Simulation summary

Crystal	Space group	Method	CBM effective mass [mₑ]
tetragonal Mg3Hg2Se5	I-4m2	DFT (PBEsol)	0.09